Simulation summary

Calculations on F on O's site next to P on Si's site in HfSiO4 (I41/amd) (charge -4, C1 symmetry, atom: the defect's P, with 1 O, 1 Si and 1 Hf as neighbours) with r²SCAN yield a highest local vibrational mode (LVM) frequency with only this atom allowed to move of 562 cm-1, a middle principal Einstein frequency of the atom with the rest of the lattice held fixed of 478 cm-1 and an Einstein wavenumber along the softest principal axis (all other atoms fixed) of 356 cm-1.

Calculations on Al on C's site next to N on C's site in C (Fd-3m) (charge -2, Cs symmetry, atom: the defect's N, with 2 C and 1 Al as neighbours) with r²SCAN yield a highest local vibrational mode (LVM) frequency with only this atom allowed to move of 1177 cm-1, a middle principal Einstein frequency of the atom with the rest of the lattice held fixed of 1085 cm-1 and an Einstein wavenumber along the softest principal axis (all other atoms fixed) of 569 cm-1.

Calculations on a Be-on-In substitution neighboring a Se-on-P substitution in InP (charge 0, C3v symmetry, atom: the defect's Be, with 3 P and 1 Se as neighbours) with r²SCAN yield a highest local vibrational mode (LVM) frequency with only this atom allowed to move of 451 cm-1, a middle principal Einstein frequency of the atom with the rest of the lattice held fixed of 451 cm-1 and an Einstein wavenumber along the softest principal axis (all other atoms fixed) of 296 cm-1.

With HSE06 at r²SCAN's lattice, we obtain for C on B's site next to O on N's site in BN (F-43m) (charge +1, C3v symmetry, atom: the defect's C, with 3 N as neighbours) a highest local vibrational mode (LVM) frequency with only this atom allowed to move of 1046 cm-1.